Computed values

crystal	theory	remark	ΔH$_{rxn}$(298 K) [eV]
conversion of MoBr$_4$(g) and 10/3 SiH$_3$N(CH$_3$)$_2$(g) into MoSi$_2$(s), 4/3 SiHBr$_3$(g), 10/3 CH$_3$NCH$_2$(g) and 6 H$_2$(g)	ωB97M-V with measured sublimation enthalpies and rev-vdW-DF2's formation energy of the solid	this method missed its lab check	-0.31